First-principles data

- orthorhombic TiTa5W6 (Immm): vdW-DF2 (remark: doubtful: it includes the strain energy of another functional's geometry) ΔHf 0.0 eV/atom
- BiSb3TeS5 (Pm): MACE-MPA-0 (machine-learned potential) ΔHf -0.2 eV/atom